At the r²SCAN level, hexagonal Cr1 Mg14 Sb1 [P-6m2, #187] shows a g(E_F) of 0.38 per eV per atom. At the r²SCAN level, monoclinic Ag5 F2 Se1 [Cm, #8] shows a shear modulus of elasticity of 10.6 GPa, a Young's modulus of elasticity of 30.3 GPa, a Poisson coefficient of 0.42, a mass per unit volume of 8.04 g/cc, a bulk modulus of 65.0 GPa and an A_U of 2.0.